Computed values

compound & space group & case & theory & result \\
\hline
triclinic Cs₂PbO₂ & P1̄ & Cu_Pb & the study of a defect (r2SCAN+rVV10, against HSE06's band edges) & defect's formation energy in mid-gap, under the growth that favours it 0.61 eV \\
HfTiN & P4/nmm & - & r2SCAN & net moment 0.00 μB/atom \\